Calculated properties

Calculations on tetragonal Ta$_{3}$Fe$_{5}$B$_{2}$ (space group No. 127) with DFT (r2SCAN) yield a density of states at the Fermi level of 0.29 per eV per atom.
With r2SCAN+U, we obtain for CrSnO2 (space group R-3m) a density of states at the Fermi level of 0.096 per eV per atom.
Calculations on monoclinic Sr$_{5}$Au$_{2}$N$_{2}$ (space group No. 12) with r2SCAN+rVV10 yield a density of states at the Fermi level of 0.30 per eV per atom.
With DFT (r2SCAN), we obtain for VMnP (space group Pnma) a density of states at the Fermi level of 0.60 per eV per atom.
Calculations on Ca4LaZn5 (space group P4/mmm) with DFT (r2SCAN) yield a density of states at the Fermi level of 0.68 per eV per atom.
Calculations on hexagonal SrMg$_{3}$Rh$_{2}$ (space group No. 191) with DFT (r2SCAN) yield a density of states at the Fermi level of 0.40 per eV per atom.
Calculations on RhPt4Cu3 (space group I4/mmm) with DFT (r2SCAN) yield a density of states at the Fermi level of 0.58 per eV per atom.
Calculations on triclinic Mg$_{2}$Au$_{6}$ZnAl (space group No. 2) with DFT (r2SCAN) yield a density of states at the Fermi level of 0.26 per eV per atom.
Calculations on tetragonal CaNiBN (space group No. 129) with DFT (r2SCAN) yield a density of states at the Fermi level of 0.12 per eV per atom.
With DFT (r2SCAN), we obtain for hexagonal Ti$_{6}$MnGe$_{2}$ (space group No. 189) a density of states at the Fermi level of 0.77 per eV per atom.
Calculations on Sc4Co2IrCu (space group R-3m) with DFT (r2SCAN) yield a density of states at the Fermi level of 0.59 per eV per atom.
With r2SCAN+rVV10, we obtain for tetragonal Sr$_{8}$Bi$_{5}$S (space group No. 82) a density of states at the Fermi level of 0.51 per eV per atom.